First-principles data

the Σ65 (740)[001] symmetric tilt grain boundary in fcc Cu | r2SCAN | shortest Cu-Cu distance 2.27 Å